Calculated properties

crystal, symmetry, method, remark, CaTe–MgTe mixing energy (Fm-3m endmembers as reference) [meV per atom]
CaMgTe2, P4/mmm, DFT-LDA, doubtful: it includes the strain energy of another functional's geometry, 38.98